Calculated properties

tetragonal V2RhSi2 (space group P4/mbm), using the Ti2RhSi2 cell parameters | DFT (r2SCAN) | net magnetic moment μ: 0.60 μB per atom